DFT results

r²SCAN run on Ca2Co2RhIr2B4 (space group Fmmm, #69) finished: formation energy from the elements = -0.5 eV atom⁻¹